WC predicts that a thin (001)-oriented layer of iron (ca. 7 Å thick, outermost iron exchanged for manganese) has a net magnetic moment of 2.45 μB/atom. PBE predicts that rock-salt nickel oxide(001) surface (8.4 Å slab) (remark: not the ground state; doubtful) has a net magnetic moment of 0.89 μB/atom.